DFT results

r²SCAN gives CuScSe<sub>2</sub> in P-3m1 a lowest optical phonon at the zone centre (negative if imaginary) of 48.22 cm⁻¹.
rVV10 gives GaGe<sub>3</sub>InTe<sub>6</sub> in R3m a lowest optical phonon at the zone centre (negative if imaginary) of 21.10 cm⁻¹.
GGA-PBEsol gives AlPS<sub>2</sub>SeTe in P1 (1 + 1 superlattice) a formation energy of -0.37 eV/atom.
HSEsol predicts that Sn7C in P-43m (+4.5% shear strain between [001] and [110]) has a density of states within about 0.2 eV of the Fermi level of 0.174 states/eV per atom, an energy relative to the unstrained cell of 6.088 meV/atom and a shear stress of 1.544 GPa.
GGA-PBEsol gives CsGaS<sub>2</sub> in R-3m (on the lattice of CsScS2) a static dielectric constant of 23.7.
r2SCAN+SOC predicts that Ag<sub>4</sub>Sc in I4/m has a formation energy of -0.20 eV/atom.
MS0 predicts that ScZr3Al2 in P-4m2 (on the lattice of ScZr3Sn2) has a density of states within about 0.2 eV of the Fermi level of 0.757 states/eV per atom.
HSE06 gives CaSe<sub>3</sub>Sn<sub>2</sub> in Immm a calculated band gap of 0.83 eV.
GGA-PBEsol gives Hf<sub>2</sub>RhRu in P4/mmm a volume of 16.7 Å³/atom.
HSE06 predicts that Co<sub>2</sub>NiSi<sub>3</sub> in C2/m has a calculated band gap of 0.00 eV.
HSE06 predicts that NbPt2 in Immm (+3% shear strain between [100] and [001]) (remark: without LO-TO splitting) has a highest zone-center phonon of 200 cm-1.
r2SCAN+rVV10 predicts that As<sub>4</sub>Ge<sub>2</sub>MgZn in Pc has a formation energy of -0.26 eV/atom.
r2SCAN+SOC gives InNY<sub>3</sub> in Pm-3m a volume of 22.2 Å³/atom.
r²SCAN predicts that FeSi-type AlPt has a volume of 14.5 Å³/atom.
optPBE-vdW gives RbCaSb in P4/nmm a volume of 41.2 Å³/atom.
r²SCAN predicts that L12 Cu<sub>3</sub>Pt (-1.2% biaxial strain in the (001) plane) (remark: without LO-TO splitting) has a highest zone-center phonon of 241 cm-1.